Mo diffusion along the Σ3(112)[1-10] symmetric tilt GB in bcc W by r2SCAN (remark: this method missed its lab check) -> segregation energy, E_seg, with respect to the most stable bulk site in W (negative for attraction) -0.05 eV